Computed values

crystal, space group, functional, result
CsCo2O4, "I-4, no. 82", r2SCAN+U, density 3.87 g/cm³
Sr3Co2O7, "I4/mmm, no. 139", r2SCAN, density 5.67 g/cm³; cohesive energy 5.04 eV/atom; states at Fermi level 0.39 per eV per atom